First-principles data

α-cristobalite SiO2(101) with a single-silanol density of 4.9 nm⁻², band of the Si-O stretch of OH bonded to Ru and Si (one mode per cell) at the reacting site after the step O-Ru(C5H5)(CO)2* + H2O → O-Ru(OH)(CO)2* + CpH (earlier: RuCpEt(CO)2 binds at O-H and loses Et as C2H6), 1.6 nm² cell | rev-vdW-DF2 (remark: not checked against measurements; the product may have lower forms) | infrared intensity I⊥ (per cell, field perpendicular to the surface plane): 35 km/mol